formula & symmetry & case & functional & remark & result \\
\hline
(110)-oriented fergusonite yttrium niobate surface & C2/c & YO-terminated, with O beneath, from the bulk band edges & DFT (r2SCAN) & - & electron affinity 1.51 eV \\
tetragonal zirconium oxide & - & migration of the hydrogen interstitial, singly negative & DFT (r2SCAN) & this method missed its lab check & migration barrier (in all three dimensions) 1.12 eV \\
(001)-oriented Rb$_{2}$Ni(H$_{2}$P$_{2}$O$_{7}$)$_{2}$·2H$_{2}$O surface & P-1 & O-terminated, with HO beneath & r2SCAN+U & - & surface energy 0.18 J/m2 \\
(010)-oriented alpha-bismuth tantalate surface & - & terminated by half a layer of Bi, with O beneath, from the bulk band edges & hybrid DFT (HSE06) & - & electron affinity 1.42 eV \\
omega-phase titanium & - & - & DFT (r2SCAN) & - & formation energy 0.00 eV/atom \\
Wadsley–Roth Nb$_{9}$O$_{21}$(PO$_{4}$) & I-4 & nitrogen at the oxygen position ($\mathrm{N_{O}}$), 8g site at (0.05, 0.12, -0.0) & hybrid DFT (HSE06) & By its imaginary polar vibration the perfect crystal would distort at 0 K, and these numbers are for the undistorted form & transition level above valence band (+3/+2) 1.84 eV; transition level below conduction band (+3/+2) 1.84 eV \\
(0001)-oriented Y$_{2}$RhSi$_{3}$ surface & P6$_{3}$/mmc & terminated by 4 Y, with Rh beneath & DFT (r2SCAN) & - & work function 3.59 eV \\
CaAl2O4 & P21/m & Mg on Al's site, site 2e at 0.35 0.25 0.87 & r2SCAN with HSE06 band edges & further charges may be stable & emission width at 300 K (electron capture at charge 0) 0.81 eV \\
perovskite copper(II) selenite & Pnma & neutral vacant selenium site ($\mathrm{Va_{Se}}$), Se-rich & DFT (r2SCAN) & - & formation energy 4.56 eV \\
(100)-oriented Sr$_{2}$Pb$_{2}$EuCu$_{3}$O$_{8}$ surface & P4/mmm & Pb$_{2}$Cu$_{2}$O$_{4}$-terminated, with Sr$_{2}$EuCuO$_{4}$ beneath and, on the other side, Sr$_{2}$EuCuO$_{4}$-terminated, with Pb$_{2}$Cu$_{2}$O$_{4}$ beneath & DFT (r2SCAN) & - & mean surface energy 0.87 J/m²; mean tensile surface stress averaged over directions 1.5 N/m \\
EuSn & Cmcm & - & DFT (r2SCAN) & - & magnetic moment 3.58 μB/atom \\
Ba$_{2}$TmNbO$_{6}$ & Fm-3m & barium antisite on the thulium site ($\mathrm{Ba_{Tm}}$) & r2SCAN with HSE06 band edges & further charges may be stable; 4f levels left out & transition level above valence band (+1/-1) 1.24 eV; transition level below conduction band (+1/-1) 3.26 eV \\
Mg$_{2}$B$_{2}$O$_{5}$ (magnesium pyroborate) & P-1 & native boron interstitial ($\mathrm{B_{i}}$) & r2SCAN with HSE06 band edges & further charges may be stable & transition level below conduction band (+3/+1) 3.94 eV; transition level below conduction band (+1/-1) 2.64 eV; transition level below conduction band (-1/-3) 0.90 eV \\
defect chalcopyrite ZnGa2S4 & I-4 & S on Ga's site, site 2c at 0 0.5 0.25 & hybrid DFT (HSE06) & further charges may be stable & transition level above valence band (-1/-2) 2.99 eV; transition level below conduction band (-1/-2) 0.55 eV; transition level above valence band (-2/-3) 3.00 eV; transition level below conduction band (-2/-3) 0.55 eV \\
C$_{24}$H$_{20}$BNa (NaTPB) & I-42m & (100) facet, terminated by 2 H, with 2 H, 2 C, 2 H, 2 C, 2 C and 2 C beneath & r2SCAN+rVV10 & - & outer atoms move out from slab middle (H) 0.02 Å \\
AlN & F-43m & C on N's site & r2SCAN with HSE06 band edges & - & emission width at 300 K (electron capture at charge 0) 0.56 eV \\